Simulation summary

EAM (force field) gives AgPt (P4/mmm, No. 123) (remark: doubtful: the cell and its end members may not have kept one structure) a ΔE_mix vs. Fm-3m Pt and Fm-3m Ag of 241.3 meV atom⁻¹.